Simulation summary

Ni2Po2Cl (space group R-3m) / DFT-r2SCAN / net spin moment: 0.0 Bohr magnetons per atom
CaYAgS3 (space group P-3m1) / DFT-r2SCAN / net spin moment: 0.0 Bohr magnetons per atom
FrUNbO6 (space group P41) / DFT-r2SCAN / net spin moment: 0.0 Bohr magnetons per atom
BiTaSe2 (space group P-6m2) / r²SCAN+rVV10 / net spin moment: 0.0 Bohr magnetons per atom
AcReN3 (space group Pm-3m) / r²SCAN+rVV10 / net spin moment: 0.0 Bohr magnetons per atom
TaSe4 (space group Cccm) / DFT-r2SCAN / net spin moment: 0.0 Bohr magnetons per atom
LiLuTl2 (space group P4/mmm) / DFT-r2SCAN / net spin moment: 0.0 Bohr magnetons per atom
YBrCl4 (space group P21) / r²SCAN+rVV10 / net spin moment: 0.0 Bohr magnetons per atom
Pd3ZnPbS2 (space group R-3m) / DFT-PBEsol / net spin moment: 0.0 Bohr magnetons per atom
NaPo6Te2 (space group P-3m1) / DFT-r2SCAN / net spin moment: 0.0 Bohr magnetons per atom
AgGeTaO5 (space group C2/c) / DFT-r2SCAN / net spin moment: 0.0 Bohr magnetons per atom
Ni3SnSbS2 (space group R-3m) / DFT-r2SCAN / net spin moment: 0.0 Bohr magnetons per atom
Sr2Pd2Al (space group Fdd2) / DFT-r2SCAN / net spin moment: 0.0 Bohr magnetons per atom
Ba7PbCl16 (space group Pm) / r²SCAN+rVV10 / net spin moment: 0.0 Bohr magnetons per atom
Nb3Co3Sb4 (space group I-43d) / DFT-r2SCAN / net spin moment: 0.0 Bohr magnetons per atom
LaVCrB6 (space group Imm2) / DFT-r2SCAN / net spin moment: 0.0 Bohr magnetons per atom
Sc3NiC4 (space group Immm) / DFT-r2SCAN / net spin moment: 0.0 Bohr magnetons per atom
CsRb2VO4 (space group I-42m) / DFT-r2SCAN / net spin moment: 0.0 Bohr magnetons per atom
GaAlH6 (space group R-3) / DFT-r2SCAN / net spin moment: 0.0 Bohr magnetons per atom
MgGa2SiN4 (space group I-42m) / DFT-HSE06 / net spin moment: 0.0 Bohr magnetons per atom
Fe2IrPt (space group I4/mmm) / DFT-r2SCAN / net spin moment: 0.0 Bohr magnetons per atom
AgScS2 (space group P3121) / DFT-r2SCAN / net spin moment: 0.0 Bohr magnetons per atom
Cs2Nb3TcO12 (space group P21) / DFT-r2SCAN / net spin moment: 0.0 Bohr magnetons per atom
AuTlAs2 (space group C2/m) / DFT-r2SCAN / net spin moment: 0.0 Bohr magnetons per atom